First-principles data

When TaNSe in No. 14 is calculated with SevenNet-0 (machine-learned potential) (remark: doubtful: it relaxed to a cell whose proportions differ from the given one's by over 8%; without LO-TO splitting), the maximum zone-center phonon frequency (no LO-TO splitting) is 578 cm^-1.